Calculated properties

optB88-vdW on rev-vdW-DF2 geometries gives an ordered monolayer of the alkyne C8H6 (R-C≡CH → RCC* + ½ H2, R = phenyl) on adsorbate-free Ir(111) surface (5.24 molecules per nm², 2 per cell) (remark: not checked against measurements; noisy by about 0.05 eV) a work function of the uncoated surface of 5.77 eV. r²SCAN+rVV10 predicts that the band of the bend of OH bonded to Si (the lower in wavenumber of 2 such; one mode per cell) at the reacting site after the step O-H* + SiMe3(NC4H8) → O-SiMe2(NC4H8)* + CH4 on α-cristobalite SiO₂(101) with a single-silanol density of 4.9 nm⁻² (1.6 nm² cell) (remark: not checked against measurements; the product may have lower forms) has an infrared intensity (per cell, field normal to the surface) of 9.2 km/mol. ωB97M-V//ωB97X-D3(BJ) predicts that the protonolysis reaction Ta(OH)F₄(g) + H₂O(g) → Ta(OH)₂F₃(g) + HF(g) (remark: this method missed its lab check on activation energies; the saddle lies below the separated products) has an activation enthalpy at 298 K (from separated reactants, singlet path) of 9.7 kJ/mol. HSE06 on r²SCAN geometries predicts that Au_i in amorphous Si₃N₄ (charge +3, Fermi level at mid-gap, mean over cells' lowest sites) (remark: not checked against measurements; a learned potential made the glass; charge or spin leaves the guest in some cells; the guest binds to a flaw of the glass in some cells) has a solution energy (against a free Au atom) of 3.32 eV.